Within HSE06, intrinsic part, bands filled at 300 K, W5N6 [P63/mcm, no. 193] is found to have a spin Hall conductivity (HSE06) of -59 ħ/e S/cm and a HSE06 spin Hall conductivity with spin polarization parallel to the spin current of 83 ħ/e S/cm.